DFT results

compound, system, method, "shortest Cl–Be bond length, q = +1 [Å]", off-center displacement of Cl (charge state +1) [Å], "shortest Cl–Be bond length, q = -1 [Å]", off-center displacement of Cl (charge state -1) [Å]
wurtzite beryllium oxide, chlorine at the oxygen position (Cl_O), DD-RSH-CAM, 1.99, 0.02, 1.96, 0.03